DFT results

Compound, System, Method, Remark, Result
α-aluminium oxide, "Ta in an interstitial position (Ta(i)), energetically preferred configuration in each charge state", HSE06, not checked against measurements, "shift of the defect formation energy on -1.5% hydrostatic volume change, q = +3, Fermi level pinned at the valence band maximum 630 meV; shift of the defect formation energy on +1.5% hydrostatic volume change, q = +3, Fermi level pinned at the valence band maximum -613 meV; formation enthalpy change of the defect in charge state +3 with -2% equibiaxial strain in the (001) plane, Fermi energy at the valence-band edge 1318 meV; formation enthalpy change of the defect in charge state +3 with +2% equibiaxial strain in the (001) plane, Fermi energy at the valence-band edge -564 meV; change in defect formation energy at -1% strain under uniaxial stress along [100], charge state +3, Fermi level at the VBM 227 meV; change in defect formation energy at +1% strain under uniaxial stress along [100], charge state +3, Fermi level at the VBM -104 meV"
4H-carborundum, "C–Sc defect pair (C(i)–Sc(Si)), energetically preferred configuration in each charge state", HSE06, not checked against measurements, "formation energy relative to the unstrained crystal at -1.5% hydrostatic volume strain, defect charge 0 427 meV; formation energy relative to the unstrained crystal at +1.5% hydrostatic volume strain, defect charge 0 -418 meV; change in defect formation energy at -2% biaxial strain in the (001) plane for charge state 0 1459 meV; change in defect formation energy at +2% biaxial strain in the (001) plane for charge state 0 -1404 meV; formation enthalpy change of the defect in charge state 0 with uniaxial loading along [100] to -1% strain, preferred orientation 183 meV; formation enthalpy change of the defect in charge state 0 with uniaxial loading along [100] to +1% strain, preferred orientation -341 meV"